## 1T-tin disulfide, Ta-on-Sn substitution, sublattice concentration 1/9
optB88-vdW results
remark: doubtful
computed widest gap near the Fermi level: 0.585 eV
experiment: undoped SnS2 (CdI2 type, P-3m1): band gap 2.21 eV (indirect, optical absorption)

## LaRu₂Ga₃ (#191), neutral La vacancy defect, 36-atom supercell, elemental reference states
PBEsol results
formation energy: 3.74 eV